Task: estimate the DFT (r2SCAN) result for orthorhombic InSc$_{2}$N$_{3}$ (No. 71) (-3.6% [100] uniaxial strain).
Answer: reciprocal of the direction-averaged inverse hole effective mass 0.556 m_e, energy relative to the unstrained structure 18.97 meV atom⁻¹ and applied uniaxial stress (σ > 0 for tension) -14.66 GPa